DFT results

Si0.5Ge0.5(100)-(2×1), with one Cl on each dimer atom versus amorphous SiO2 with 4.1 OH per nm², initial uptake of BCl3 with no inhibitor, precursor gas at 10 Pa; transition-state theory on HSE06-D3(BJ)//r²SCAN+rVV10 (no better than guessing on published processes) (remark: r2SCAN+rVV10 missed its lab check on sticking probabilities; first steps on ideal surfaces, not a film's selectivity; one patch of a glass that a learned potential made; the limits are for a further step that takes 1 s or no time; the slab has a lower form; this approach missed its lab check on selectivity); log10[r_uptake(Cl-terminated SiGe)/r_uptake(SiO2)] at 400 °C (lower bound): -23.6; log10[r_uptake(Cl-terminated SiGe)/r_uptake(SiO2)] at 500 °C (lower bound): -22.3; log10[r_uptake(Cl-terminated SiGe)/r_uptake(SiO2)] at 600 °C (lower bound): -21.2; upper bound on log₁₀[r_uptake(Cl-terminated SiGe)/r_uptake(SiO2)] at T = 400 °C: -15.6; upper bound on log₁₀[r_uptake(Cl-terminated SiGe)/r_uptake(SiO2)] at T = 500 °C: -13.6; upper bound on log₁₀[r_uptake(Cl-terminated SiGe)/r_uptake(SiO2)] at T = 600 °C: -12.0